First-principles data

GGA-PBEsol run on SnGeO4 (Pnc2), +3% biaxial strain in the (001) plane (remark: doubtful) finished: harmonic average of the effective mass of holes over crystal directions = 1.752 m_0
GGA-PBEsol run on antifluorite Li2Se finished: harmonic average of the effective mass of holes over crystal directions = 0.569 m_0
r²SCAN run on Y3C2I (P-3m1) finished: harmonic average of the effective mass of holes over crystal directions = 0.498 m_0
r²SCAN run on TiRuTe (F-43m) finished: harmonic average of the effective mass of holes over crystal directions = 0.563 m_0
GGA-PBEsol run on ordered CuAlSe1.5Te0.5 (C2, #5), +1.6% strain applied along the [100] axis finished: harmonic average of the effective mass of holes over crystal directions = 0.304 m_0
PBE+D3(BJ) run on high quartz (SiO2), under uniaxial strain of +1.5% in the [1-100] direction, other dimensions fixed (remark: doubtful) finished: harmonic average of the effective mass of holes over crystal directions = 3.008 m_0
revPBE run on NaYGe2O6 (P4/mmm) finished: harmonic average of the effective mass of holes over crystal directions = 1.820 m_0
r²SCAN run on Na4FeO3 (Cc, #9), +1% strain applied along the [001] axis (remark: doubtful) finished: harmonic average of the effective mass of holes over crystal directions = 2.814 m_0